r2SCAN+rVV10 on r2SCAN geometries gives cleavage through a sheet of Ta on Cu sites in the (111) plane of Cu [Fm-3m] (4.52 Ta per nm² or 1 per 4 primitive cells of the plane, neutral cell, cut between atomic planes 2.06 Å apart) (remark: the same calculation in r2SCAN missed its lab check) a change in relaxed work of separation per Ta atom (bulk-to-surface segregation energy, negative if embrittling) of 0.08 eV and a relaxed (W_sep − W_sep,pure)/W_sep,pure of 1.6 %.